First-principles data

Task: estimate the HSE12s result for a (10-10) surface slab of Au1 Co1 Sn4 (thickness ≈ 8 Å, indexed as {211} in the underlying cubic cell, Bi substituted for the outermost Sn).
Answer: computed band gap 0.00 eV

Task: estimate the r2SCAN result for the (11-20) surface of SrSn2Te3 (space group P-3m1) (9.0 Å film).
Answer: computed band gap 1.41 eV

Task: estimate the DD-PBE0 result for AlGaSb2O8 (space group Cm).
Answer: computed band gap 4.56 eV

Task: estimate the HSE06 result for the (100) surface plane of Br5 In1 Na4 (space group I4/m, No. 87) (14.4 Å slab).
Answer: computed band gap 2.87 eV

Task: estimate the HSE06 result for a (0001) film of Y3Co2 (about 12 Å thick).
Answer: computed band gap 0.00 eV

Q: What does BEEF-vdW give for the (10-11) surface plane of Al2 Cu3 Pd4 (space group P-3m1, No. 164) (9.9 Å slab)?
A: The computed band gap is 0.00 eV.

Q: What does optB88-vdW give for RbAuS2 (space group P4/mbm)?
A: The computed band gap is 1.18 eV.

Task: estimate the r2SCAN result for the (100) surface of Au6AgIn2 (space group P42/mnm) (4.4 Å film).
Answer: computed band gap 0.00 eV

Task: estimate the optB86b-vdW result for a (010) surface slab of As1 Ge1 Y2 (about 11 Å thick, orientation given in the ordered crystal's axes, with scandium in place of the outermost yttrium).
Answer: computed band gap 0.00 eV

Q: What does LDA give for Ba1 Bi1 Mg2 Sb1 (space group Cm, No. 8)?
A: The computed band gap is 0.69 eV.

Q: What does r2SCAN+rVV10 give for a (0001) surface slab of Ba1 Pb3 (around 14 angstroms thick, outermost lead swapped out for antimony)?
A: The computed band gap is 0.00 eV.

Task: estimate the HSEsol result for the (110) surface plane of Al2 Cu1 Pt2 Ti1 (space group P2/m, No. 10) (3.8 Å slab).
Answer: computed band gap 0.00 eV

Q: What does r2SCAN give for B4 Zr3 (space group Immm, No. 71)?
A: The computed band gap is 0.00 eV.

Task: estimate the HSE06 result for C2 P1 Sb1 Ti4 (space group P-6m2, No. 187).
Answer: computed band gap 0.00 eV

Task: estimate the HSE06 result for LiInSi₂O₆ pyroxene.
Answer: computed band gap 5.68 eV

Q: What does rev-vdW-DF2 give for Nb1 Rh1 Se2 Te2 (space group Pm, No. 6)?
A: The computed band gap is 0.00 eV.

Q: What does PBEsol give for the (110) surface plane of antifluorite Mg₂Ge (13.5 Å slab)?
A: The computed band gap is 0.34 eV.
Experimentally, bulk Mg2Ge (CaF2 type, Fm-3m) has a band gap of 0.57 eV (indirect, optical).

Q: What does r2SCAN+SOC give for the (110) surface of Pd8Zn2Sb (space group C2/m) (11.6 Å film)?
A: The computed band gap is 0.00 eV.

Task: estimate the WC result for the (110) surface plane of O3 Ti1 Zn1 (space group Cmc2₁, No. 36) (11.8 Å slab).
Answer: computed band gap 2.80 eV
In the lab, bulk O3 Ti1 Zn1 (R-3) shows a band gap of 3.1 eV.

Task: estimate the HISS result for the (100) surface plane of Al1 N6 Sc4 Y1 (space group C2/m, No. 12) (14.2 Å slab) (remark: doubtful: the cell's symmetry or starting geometry may have kept it from a lower structure).
Answer: computed band gap 1.57 eV

Q: What does HSE06 give for the (101) surface plane of Au5 Ge1 Zn4 (space group P4/mmm, No. 123) (6.3 Å slab)?
A: The computed band gap is 0.00 eV.

Task: estimate the CAM-B3LYP result for Ca1 Sn1 Sr1 (space group P-62m, No. 189).
Answer: computed band gap 3.24 eV

Task: estimate the PBEsol result for the (100) surface plane of Co1 Si1 Sr1 (space group P4/nmm, No. 129) (7.7 Å slab).
Answer: computed band gap 0.00 eV

Q: What does r2SCAN give for the (10-10) surface plane of Cs1 Mo2 O8 V1 (space group P-3m1, No. 164) (14.7 Å slab)?
A: The computed band gap is 0.70 eV.

Task: estimate the HSE06 result for Co1 Fe1 Rh2 (space group I-4m2, No. 119).
Answer: computed band gap 0.00 eV

Q: What does HSE06 give for the (101) surface plane of Br2 Cl4 K2 Mn1 (space group I4/mmm, No. 139) (17.0 Å slab)?
A: The computed band gap is 1.54 eV.

Q: What does HSE06 give for the (010) surface plane of Cu1 Ge4 La2 Pt1 (space group Amm2, No. 38) (6.5 Å slab)?
A: The computed band gap is 0.00 eV.

Task: estimate the HSE06+D3 result for a two-dimensional structure of Hf1 S1 Se3 Ti1 (space group C2/m, No. 12) (layer count 2).
Answer: computed band gap 0.61 eV

Q: What does WC give for Ca2Ag2BiSb (space group Pmc21)?
A: The computed band gap is 0.00 eV.

Q: What does HISS give for Al1 B2 (space group P6/mmm, No. 191)?
A: The computed band gap is 0.00 eV.

Q: What does HISS give for F6 Ni1 Sn2 (space group P-3, No. 147)?
A: The computed band gap is 5.33 eV.

Q: What does HSE12 give for the (101) surface plane of Pt1 Si1 Zr4 (space group P4/mcc, No. 124) (4.2 Å slab)?
A: The computed band gap is 0.00 eV.